Calculated properties

formula, symmetry, system, method, remark, result, observed
Y2AlSn2, "Immm, #71", -, DFT-HSE06, doubtful: it includes the strain energy of another functional's geometry, ΔH_f -0.68 eV per atom, -
MnCuCo4Sn2, P4/mmm, 2 + 2 superlattice, DFT-r2SCAN, doubtful: it relaxed to a cell whose proportions differ from the given one's by over 8%, net spin moment 0.98 μ_B/atom, -
NaLiCa2Cl6, R3, 2 + 2 superlattice, DFT-PBEsol, -, volume per atom 24.3 Å^3/atom, -
Cd2C3, C2/m, -, DFT-r2SCAN, -, ΔH_f 0.77 eV per atom, -
ZrCu, "Cmmm, #65", -, DFT (LDA), -, density of states within about 0.4 eV of the Fermi energy 0.960 states/eV per atom, -
Cu3Au-type PtNi3, -, -, DFT-PBEsol, -, density of states within about 0.4 eV of the Fermi energy 1.531 states/eV per atom; spin polarization around the Fermi energy -48.76 %; maximum local spin moment 0.681 Bohr magnetons; magnetocrystalline anisotropy K per atom (K > 0 for an easy axis) 0.000 meV per atom; magnetocrystalline anisotropy energy per unit volume (positive values favor an easy axis) 0.000 MJ/m³; local orbital moment on the most magnetic species 0.024 Bohr magnetons, -
AcHClI, R3m, -, rVV10, -, conduction-band effective mass 0.64 m₀, -
PtTeS, "P3m1, #156", -, rev-vdW-DF2, -, density of states within about 0.4 eV of the Fermi energy 0.314 states/eV per atom, -
orthorhombic BaTiO3, -, -, DFT (LDA), doubtful, hole eff. mass (directional harmonic avg.) 1.152 m₀, -
Ba2GaNbO6, "Fm-3m, #225", -, DD-RSH-CAM, -, calculated electronic band gap 5.92 eV, -
NbSnAs, P4/nmm, -, PET-OMat-S (machine-learned potential), -, volume per atom 20.3 Å^3/atom, -
Bf-TiB, -, -, RPA@r2SCAN, -, ΔH_f -0.84 eV per atom, TiB (Pnma): formation enthalpy -0.83044 eV/atom (298 K)